Simulation summary

At the HISS level, TaPd2Pt in P4/mmm (fixed VPd2Pt cell) shows a DOS near EF (about ±0.2 eV) of 0.963 states/eV per atom and a mean Fermi velocity ⟨vF⟩ of 3.040 10⁵ m/s. At the DFT (PBEsol) level, YHfIr2 in P4/mmm shows a DOS near EF (about ±0.2 eV) of 0.620 states/eV per atom, a mean Fermi velocity ⟨vF⟩ of 3.838 10⁵ m/s, a Hill-averaged shear modulus GH of 56.77 GPa, a Hill-averaged Young's modulus of 153.3 GPa, a C11 of 226.1 GPa and a C12 of 128.9 GPa. According to HSE06 hybrid DFT, KNa3S2 in P-4m2 has a me* of 0.32 mₑ. According to DFT (PBEsol), Sr4CdHgAs4 in Cm ((001)-plane biaxial strain: +1%) (remark: without LO-TO splitting) has a highest phonon wavenumber at q = 0 (without LO–TO splitting) of 176 1/cm. According to DFT (PBEsol), NaIn2I3 in Immm (-4.5% (010) biaxial strain, out-of-plane dimension fixed) has a direction-averaged optical dielectric constant of 7.504 and a static refractive index n(0) averaged over directions of 2.739. According to MACE-MPA-0 (machine-learned potential), IrRhPt10 in I4/mmm has an incompressibility of 259 GPa. At the SG4 level, B2 CoGa in Pm-3m (+2% uniaxial strain along [001]) (remark: doubtful: the average over energy may be far from the value at the Fermi level itself, and can even change the other way) shows a DOS near EF (about ±0.2 eV) of 0.613 states/eV per atom and a mean Fermi velocity ⟨vF⟩ of 2.851 10⁵ m/s. At the PET-OMat-S (machine-learned potential) level, La2Rh3Ge in R-3m shows a C44 of 14.38 GPa and a Poisson's ratio (Hill) of 0.376. According to DFT (PBEsol), ZrAuCd2 in P4/mmm (fixed ZrAuIn2 cell) has a theoretical band gap Eg of 0.00 eV. According to r2SCAN meta-GGA, Ga3AlAsP3 in Pm has an average of the 4 shortest interatomic distances from the P site of 2.374 angstrom. At the PET-OMat-S (machine-learned potential) level, TiNbMoZn in P4mm (-3% [001] uniaxial strain) shows a cell volume per atom of 16.1 Å³/atom. At the optB88-vdW level, ZrAuIn2 in P4/mmm shows a DOS near EF (about ±0.2 eV) of 0.427 states/eV per atom and a mean Fermi velocity ⟨vF⟩ of 5.622 10⁵ m/s.